r2SCAN predicts that Sr5Ag5Zn2 (space group C2/m) has a rigidity modulus of 12.2 GPa, an E-modulus of 32.6 GPa, a transverse contraction ratio of 0.34, a calculated density of 5.33 g/cm³, a modulus of hydrostatic compression of 33.3 GPa and a universal elastic anisotropy index of 0.92.
r2SCAN predicts that Sr4Al6O12Se (space group I-43m) has a rigidity modulus of 34.6 GPa, an E-modulus of 91.8 GPa, a transverse contraction ratio of 0.33, a calculated density of 3.21 g/cm³, a modulus of hydrostatic compression of 88.0 GPa and a universal elastic anisotropy index of 0.34.
r2SCAN gives KAuF4 (potassium tetrafluoroaurate) (space group I4/mcm) a rigidity modulus of 10.9 GPa, an E-modulus of 28.8 GPa, a transverse contraction ratio of 0.33, a calculated density of 5.08 g/cm³, a modulus of hydrostatic compression of 27.2 GPa and a universal elastic anisotropy index of 0.43. Measurements on it find a density of 5.07 g/cm³ (KBrF4 type, powder, X-ray density).
r2SCAN predicts that CdMg2O3 (space group P-3m1) has a rigidity modulus of 90.2 GPa, an E-modulus of 227 GPa, a transverse contraction ratio of 0.26, a calculated density of 5.49 g/cm³, a modulus of hydrostatic compression of 158 GPa and a universal elastic anisotropy index of 0.13.
r2SCAN gives CaIrO6V (space group C2/c) a rigidity modulus of 49.7 GPa, an E-modulus of 130 GPa, a transverse contraction ratio of 0.31, a calculated density of 5.68 g/cm³, a modulus of hydrostatic compression of 111 GPa and a universal elastic anisotropy index of 0.96.
r2SCAN gives Si5Yb3 (space group P-62m) a rigidity modulus of 51.4 GPa, an E-modulus of 114 GPa, a transverse contraction ratio of 0.11, a calculated density of 6.93 g/cm³, a modulus of hydrostatic compression of 43.2 GPa and a universal elastic anisotropy index of 1.2.
r2SCAN predicts that MgZnO2 (space group I-42d) has a rigidity modulus of 45.4 GPa, an E-modulus of 123 GPa, a transverse contraction ratio of 0.35, a calculated density of 4.28 g/cm³, a modulus of hydrostatic compression of 137 GPa and a universal elastic anisotropy index of 2.3.
r2SCAN predicts that β-AgCuO4P has a rigidity modulus of 27.1 GPa, an E-modulus of 72.7 GPa, a transverse contraction ratio of 0.34, a calculated density of 5.24 g/cm³, a modulus of hydrostatic compression of 74.5 GPa and a universal elastic anisotropy index of 0.67.
r2SCAN+rVV10 predicts that ordered ZnTe0.25Se0.75 (space group R3m) has a rigidity modulus of 28.4 GPa, an E-modulus of 74.0 GPa, a transverse contraction ratio of 0.30, a calculated density of 5.46 g/cm³, a modulus of hydrostatic compression of 62.9 GPa and a universal elastic anisotropy index of 0.81.
r2SCAN predicts that NbV8Al2 (space group C2/m) has a rigidity modulus of 58.0 GPa, an E-modulus of 150 GPa, a transverse contraction ratio of 0.30, a calculated density of 5.82 g/cm³, a modulus of hydrostatic compression of 122 GPa and a universal elastic anisotropy index of 0.30.
r2SCAN predicts that Al4Au3La2Zr (space group P-4m2) has a rigidity modulus of 37.1 GPa, an E-modulus of 98.5 GPa, a transverse contraction ratio of 0.33, a calculated density of 8.19 g/cm³, a modulus of hydrostatic compression of 95.2 GPa and a universal elastic anisotropy index of 0.04.
r2SCAN predicts that Ni8GeAs2 (space group C2/m) has a rigidity modulus of 42.2 GPa, an E-modulus of 118 GPa, a transverse contraction ratio of 0.39, a calculated density of 9.02 g/cm³, a modulus of hydrostatic compression of 183 GPa and a universal elastic anisotropy index of 3.8.
r2SCAN+U predicts that VPO4 (vanadium(III) phosphate) (space group Pnma) has a rigidity modulus of 55.0 GPa, an E-modulus of 129 GPa, a transverse contraction ratio of 0.17, a calculated density of 3.46 g/cm³, a modulus of hydrostatic compression of 64.4 GPa and a universal elastic anisotropy index of 0.36.
r2SCAN gives GaHfPt6 (space group P4/mmm) a rigidity modulus of 86.7 GPa, an E-modulus of 232 GPa, a transverse contraction ratio of 0.34, a calculated density of 19 g/cm³, a modulus of hydrostatic compression of 241 GPa and a universal elastic anisotropy index of 0.30.
r2SCAN gives IrMg3Pd2Sn3 (space group P-62m) a rigidity modulus of 21.9 GPa, an E-modulus of 61.0 GPa, a transverse contraction ratio of 0.39, a calculated density of 8.35 g/cm³, a modulus of hydrostatic compression of 93.9 GPa and a universal elastic anisotropy index of 0.96.
r2SCAN+U predicts that Fe3NbO24P6V2 (space group R3) has a rigidity modulus of 62.2 GPa, an E-modulus of 162 GPa, a transverse contraction ratio of 0.30, a calculated density of 3.49 g/cm³, a modulus of hydrostatic compression of 136 GPa and a universal elastic anisotropy index of 0.06.